First-principles data

In2PI (P-6m2, no. 187) by LDA (remark: doubtful: it includes the strain energy of another functional's geometry) => formation energy per atom -0.1 eV per atom
nickel, under biaxial strain of +2.4% in the (111) plane, other dimensions fixed by PBE => average distance from each atom to its closest neighbor 2.507 Å, shortest Ni–neighbor distance in the first coordination shell 2.507 Å, maximum first-shell bond length around nickel 2.546 Å
Mg2CdSn5Se8 (Pm, no. 6), (001) in-plane biaxial strain of +0.8% by rev-vdW-DF2 => volume per atom 28 A^3/atom
Fe5Co4Pd (P4/m, no. 83), uniaxial strain ε = -0.8% along [110] by PBEsol => DOS within ~0.2 eV of E_F 0.943 states/eV per atom, spin polarization near the Fermi level -69.82 %, largest local spin magnetic moment μ_spin 2.743 μB, E(ε) − E(0) 0.050 meV/atom, uniaxial stress σ (positive in tension) -0.310 GPa
Cd5HgSe3Te3 (Cm, no. 8), uniaxial strain ε = +1% along [100] by PBEsol => volume per atom 31 A^3/atom
ordered Sn0.5Ge0.5OS (Cmmm, no. 65), pressure: 12 GPa by PBE => maximum first-shell bond length around germanium 1.938 Å, volumetric strain -9.167 %
cubic perovskite BZO, Amm2 symmetry before relaxation by PBEsol => calculated min. direct gap 3.357 eV; vs experiment: smallest direct gap = 5.3 eV (cubic perovskite, Γ-Γ)
Pt2Si3 (P63/mmc), -1.6% biaxial strain in the (0001) plane by MACE-MPA-0 (machine-learned potential) => E(ε) − E(0) 7.086 meV/atom, mean biaxial stress (tension positive) -4.434 GPa
Hf2Au (I4/mmm, no. 139), same cell size and shape as Hf2Cu by PBEsol => DOS within ~0.2 eV of E_F 0.339 states/eV per atom, average v_F 5.341 10⁵ m/s
Cd3STe2 (I-4m2, no. 119), (100) in-plane biaxial strain of +1% by PBE => volume per atom 33 A^3/atom
hexagonal tungsten silicide (P6_222, no. 180), (0001) in-plane biaxial strain of +1.6% by LDA => calculated electronic band gap 0.0 eV; vs experiment: WSi2 (hexagonal, P6222): band gap = 0.4 eV (film, resistivity vs temperature)
Ba2FeNbO6 (P4/mmm), +1% biaxial strain in the (001) plane by PBEsol => net spin moment 0.4 Bohr magnetons per atom
CdSn3O4 (P4mm, no. 99) by MACE-MPA-0+D3(BJ) (machine-learned potential) => formation energy per atom -1.3 eV per atom
ordered Mg0.25Hg0.75S (Pm, no. 6) by LAK => conduction-band effective mass 0.12 m_e
Ga7PAs6 (R3, no. 146) by r2SCAN => conduction-band effective mass 0.06 m_e
Ru4PdNi3Si4 (Pm, no. 6) by LDA (remark: doubtful: it includes the strain energy of another functional's geometry) => formation energy per atom -0.5 eV per atom
ScAlO3, sheet by PBE => calculated min. direct gap 2.280 eV
Si8C7Ge (Pm, no. 6), (001) in-plane biaxial strain of +1% by PET-OMAD-S (machine-learned potential) => volume per atom 12 A^3/atom
Ag5BiS4 (Cmc21) by PBEsol => directionally averaged hole effective mass (harmonic mean) 0.988 m_e
BaAu2Se2 (I4/mmm, no. 139) by LDA => volume per atom 23 A^3/atom
KNa2SbBr6 (P4/m, no. 83) by PBE+D3(BJ) => volume per atom 36 A^3/atom
TaZr2W4Al (P4/mmm), on the lattice of TaNb2W4Al by PBEsol => DOS within ~0.2 eV of E_F 0.992 states/eV per atom
Y3TlZnP4 (P-43m, no. 215), pressure: 1 GPa by LDA => volume per atom 28 A^3/atom
rhombohedral BFO (R3c, no. 161), (0001) in-plane biaxial strain of -1.5% by PBE (remark: doubtful) => conduction-band effective mass 6.76 m_e
K6ZnTe4 (P6_3mc, no. 186) by LDA (remark: doubtful: it includes the strain energy of another functional's geometry) => formation energy per atom -1.0 eV per atom
wurtzite Si0.5Ge0.5 (P6_3mc, no. 186) by GFN1-xTB (tight binding) => longitudinal wave velocity of the polycrystalline aggregate 5.916 km s⁻¹, polycrystalline transverse sound velocity 3.246 km s⁻¹, Debye temperature Θ_D from the average sound velocity 378.0 K
AlGeSiO6 (P2, no. 3), (001) in-plane biaxial strain of +1.6% by LDA => volume per atom 16 A^3/atom
LaGa2 (P6/mmm, no. 191), (0001) in-plane biaxial strain of -1.5% by PBEsol (remark: without LO-TO splitting) => maximum zone-center phonon frequency (no LO-TO splitting) 264 cm^-1
TiWO5 (Cc) by HSE06 => calculated electronic band gap 3.2 eV
hexagonal MnNiGe (P63/mmc), +3% uniaxial strain along [1-100] by PBE => volume per atom 13 A^3/atom
ordered GaTe0.25Se0.625S0.125 (P3m1, no. 156), uniaxial strain ε = -1.5% along [11-20] by PBE+D3(BJ) => volume per atom 25 A^3/atom
monoclinic MnSb2S4, (001) in-plane biaxial strain of -0.75% by r2SCAN => calculated electronic band gap 1.1 eV; vs experiment: unstrained MnSb2S4 (phase not stated): band gap = 1.0 eV (600 to 750 K, thermal gap, electrical conductivity)